| formula | symmetry | system | theory | remark | result |
|---|---|---|---|---|---|
| amorphous In-Ga-Zn oxide (In:Ga:Zn = 1:1:2) | - | O vacancy holding one H (charge 0; as H on metal; the missing O was bonded to 1 Ga and 3 Zn; nearest metals Zn at 1.8 Å, Ga at 1.8 Å, Zn at 2.9 Å, Zn at 3.4 Å and Zn at 3.4 Å) | HSE | not checked against measurements; a learned potential made the glass | energy relative to the mean of the two neighbouring charge states (positive if this form is never stable) 1.61 eV |
| Si-doped polar orthorhombic ZrO2 (Pca2₁) with Si on 6.25% of cation sites | - | (111) film at +1% biaxial strain, one quasi-random Zr30Si2O64 cell, lowest unconstrained path found for polarization reversal in 32 formula units | HSE06 on r2SCAN+rVV10 geometries | not checked against measurements; the polar phase is strongly distorted; the path passes a structure below both polar states | switching barrier 5.7 meV per formula unit |
| tungsten disilicide (WSi2) | No. 139 | free-standing wire, 0.58 nm across and running along [110],, 9 atoms per repeat, as W3Si6, 300 K, current along the wire | RPBE on rescaled r2SCAN geometries | not checked against measurements; partly reconstructed from the ideal cut | ballistic conductance 4.27 G₀; ballistic conductance per cross-sectional area 1.22 ×10¹⁵ S/m²; ratio to the bulk's ballistic conductance per area 9.18; ratio to the bulk's conductivity (at the same constant relaxation time) 6.86; share of the ballistic conductance in the majority spin channel 58 % |
| AlCl3 on the 2×1 reconstructed Si(100) surface terminated by one Cl per dimer atom | - | coverage 0.85 per nm², intact | ωB97M-V//r2SCAN+rVV10 | not checked against measurements | adsorption energy (against half a free Al2Cl6 molecule) 0.18 eV |
| α-cristobalite SiO2(101) with 4.9 single silanols per nm² | - | etch step (*O)3Si(NH2) + HCl(g) → (*O)2SiCl(NH2) + *OH (HCl breaking the Si-O back bond), 1.63 nm² cell | r2SCAN+rVV10 | this method missed its lab check on barriers | activation barrier (from the adsorbed state) 1.47 eV; transition-state energy (relative to the separated reactants) 1.08 eV; reverse barrier 0.08 eV; overall barrier (largest rise from any state to a later one) 1.47 eV |
| gas-phase reaction Pt(MeCp)Me3 → PtMe3 + MeCp | - | - | ωB97M(2)//PBE0-D3(BJ) | not checked against measurements; far from the other functionals | bond dissociation enthalpy at 298 K 342.1 kJ/mol |
| amorphous In-Ga oxide (In:Ga = 1:2) | - | O atom (bonded to 1 In and 2 Ga; 2.85 Å from the defect) at an O vacancy (charge +2; the missing O was bonded to 1 In and 2 Ga; nearest metals In at 1.9 Å, Ga at 2.0 Å, Ga at 2.1 Å, In at 3.3 Å and In at 3.4 Å) | HSE06 on r2SCAN geometries | such values missed their lab check; a learned potential made the glass; includes a lasting rearrangement of the glass | quadrupole coupling C_Q of ¹⁷O 5.92 MHz |
| gaseous Hf(NMe2)3 | - | name: tris(dimethylamido)hafnium | ωB97M-V//ωB97X-D3(BJ) | more diffuse functions might bind the anion more | Hf 5d share of the extra electron's orbital in the relaxed anion 50 %; Hf 6s share of the extra electron's orbital in the relaxed anion 36 %; share of the extra electron's orbital in the relaxed anion that lies outside the free atoms' occupied shells 7 %; root-mean-square radius of the extra electron's orbital in the relaxed anion 2.5 Å |
| electron-attachment-induced NH2 loss from gas-phase Sc(NH2)3 giving Sc(NH2)2⁻ | - | - | B2GP-PLYP-D3(BJ)//ωB97X-D3(BJ) | not checked against measurements | thermochemical threshold energy at 0 K 3.73 eV |
| pristine Ir(111) | - | Cl atom (bonded to Mo) of intact adsorbed MoCl5, coverage 0.98 per nm² | PBEsol ΔSCF on r2SCAN+rVV10 geometries | not checked against measurements; may be in another magnetic state; a charge-transfer final state, so the main line may lie higher | core-level Cl 2p3/2 binding-energy shift (relative to Cl bonded to H in gaseous HCl, after adding the adsorbate-free surface's work function) -4.33 eV |
| gaseous Nb(SiCl2I)I4 | - | - | ωB97X-D3(BJ) | - | dipole moment 0.36 D |
| hexagonal gallium nitride | - | complex formed by a phosphorus atom occupying a nitrogen lattice site and a nitrogen vacancy defect, charge 0, spin 1/2, about Cs symmetry, nucleus: Ga with 3 N at 1.96 to 1.97 Å and 1 Ga at 2.65 Å, 3.2 Å from the atom with the most spin | r2SCAN on HSE06 geometries | - | quadrupole coupling eQVzz/h of ⁶⁹Ga 20.7 MHz; net spin on the atom (in its Voronoi cell) 0.103 electrons |